Calculated properties

| Compound | Space group | Method | Result |
|---|---|---|---|
| KAgTiSe3 | P2_1/m | r²SCAN+rVV10 | nearest neighbours (Ti–Se) 2.52 Å; nearest neighbours (Ag–Se) 2.55 Å; nearest neighbours (K–Se) 3.25 Å |
| In7IrTaO8 | F-43m | r²SCAN | nearest neighbours (Ta–O) 1.85 Å; nearest neighbours (In–O) 2.21 Å; nearest neighbours (In–Ir) 2.61 Å |